Simulation summary

Formula	Symmetry	Case	Method	Remark	Result
indium gallium zinc oxide	P2/m, #10	Ir-for-Ga substitution, Ga and Zn ordered in rows, charge 0, spin 1, about Cs symmetry, nucleus: Zn with 4 O at 1.96 to 2.00 Å, 3.44 Å from the atom with the most spin, mean of 2 alike	r²SCAN on HSE06 geometries	-	⁶⁷Zn quadrupolar coupling constant C_Q 5.25 MHz; net spin within the atom's Voronoi cell 0.011 electrons
zinc monoxide	-	Sn-for-Zn substitution next to an Ag-for-Zn substitution, charge +2, spin 1/2, about C1 symmetry, nucleus: Zn with 4 O at 1.96 to 1.98 Å, 3.47 Å from the atom with the most spin	r²SCAN on HSE06 geometries	the sign means little, as η is near 1	⁶⁷Zn quadrupolar coupling constant C_Q 1.79 MHz
rutile SnO2	P42/mnm	Sb on Sn's site next to Zn on Sn's site, charge +1, spin 1, about C1 symmetry, nucleus: Zn with 5 O at 1.95 to 2.22 Å, part of the defect, 2.29 Å from the atom with the most spin	HSE06	-	⁶⁷Zn quadrupolar coupling constant C_Q 17.8 MHz; quadrupolar asymmetry parameter η_Q 0.07; net spin within the atom's Voronoi cell -0.003 electrons; s-projected spin magnetization within the atom's PAW sphere -0.003 electrons; p-orbital spin population in the atom's PAW sphere -0.005 electrons; d contribution to the site's PAW-sphere spin magnetisation 0.005 electrons
A-lanthanum sesquioxide	-	Zn-for-La substitution, charge +1, spin 1, about Cs symmetry, nucleus: Zn with 4 O at 2.00 to 2.09 Å, part of the defect, 3.34 Å from the atom with the most spin	PBEsol on HSE06 geometries	a lower, rearranged state exists	⁶⁷Zn quadrupolar coupling constant C_Q 20.7 MHz; net spin within the atom's Voronoi cell -0.004 electrons